First-principles data

At the r²SCAN level, Sc3Te2Se (P-3m1) (-4.5% uniaxial strain along [0001]) shows an average volume per atom of 23 Å3/atom. According to GGA-PBEsol, AuAg₂In (I4/mmm) has an average volume per atom of 18 Å3/atom. At the GGA-PBEsol level, CaSrMgMoO₆ (F4̄3m) shows an average volume per atom of 12 Å3/atom. According to GGA-PBEsol, La₂Mn₂O₃Te₂ (I4/mmm) ((100) biaxial strain, ε = -1.6%) has an average volume per atom of 19 Å3/atom.